Task: estimate the LAK on r2SCAN geometries result for a Ga atom (neighbours O at 1.83, 1.84 and 1.88 Å; nearest metal Zn at 2.97 Å; 1.6 Å from the defect) with the most spin in its sphere at an O vacancy (charge +1; the missing O was bonded to 2 Ga and 1 Zn; nearest metals Ga at 1.6 Å, Zn at 1.7 Å, Ga at 2.1 Å, Zn at 3.6 Å and Zn at 3.6 Å) in a-InGaZnO₄ (cooling rate 3 K/ps) (remark: a learned potential made the glass; this form is never the stable one in HSE06).
Answer: net s spin on the atom (in its PAW sphere) 0.077 electrons, net p spin on the atom (in its PAW sphere) 0.100 electrons and net d spin on the atom (in its PAW sphere) 0.008 electrons